First-principles data

| Compound | Symmetry | System | Functional | Remark | Result |
|---|---|---|---|---|---|
| monoclinic ZrO2 | P21/c | Cl on O's site next to Y on Zr's site, charge -1, spin 1/2, on the O site with 3 Zr at a mean 2.09 Å, about C1 symmetry, nucleus: Zr with 6 O at 2.09 to 2.29 Å and 1 Cl at 2.46 Å, with the most spin | HSE06 hybrid DFT | hardly checked against measurements for such a metal; much of the isotropic part may be the PAW potential's error; the isotropic part is numerically unsure by about 3 MHz; the orbital term is left out, and may be large; the isotropic part lacks core polarization | ⁹¹Zr principal hyperfine coupling constant of smallest magnitude 40.0 MHz; A(⁹¹Zr) principal value (middle in magnitude) 60.3 MHz; ⁹¹Zr principal hyperfine coupling constant of largest magnitude 81.0 MHz |
| Ni2Si | Pnma | interstitial Ni, Ni-Ni dumbbell on Ni's site, oriented about ⟨001⟩ | RPBE + dilute-defect thermodynamics with r2SCAN vibrations | not checked against measurements | log10 of the equilibrium defect concentration per lattice site at 400 °C in the stoichiometric crystal -19.9; lg cd at thermal equilibrium, 400 °C, +0.2 at.% Ni off stoichiometry, cd per lattice site -18.6; lg cd at thermal equilibrium, 400 °C, +0.2 at.% Si off stoichiometry, cd per lattice site -23.8 |
| Mo(110) with half a monolayer of O adsorbed at three-fold hollows in a (2×1) pattern | - | surface O atom (bonded to 3 Mo, and to Hf of the adsorbate; 0.3 Å above the adsorbate-free surface's top heavy atom) beside reacted Hf(MeCp)2Me(OMe) (split into C13H17HfO (on Mo and O) and CH3 (on Mo)), surface concentration Γ = 0.55 nm⁻² | r2SCAN ΔSCF on r2SCAN+rVV10 geometries | its lab check passed, but had no case like this; other products may be lower | BE(O 1s) relative to the Fermi edge with single-line experimental calibration 530.79 eV |
| (CH3)2NNH2* → CH3N(CH2)NH2* + H* on EtCp-precovered Rh(111) (1.9 EtCp/nm²) | - | slab area 1.57 × 10⁻¹⁴ cm² per cell | rev-vdW-DF2 | this method missed its lab check on clean surfaces' barriers; the clean surface's cell may differ in width | transition-state destabilization relative to the clean surface, both energies referenced to the gas (positive = less stable) 0.58 eV |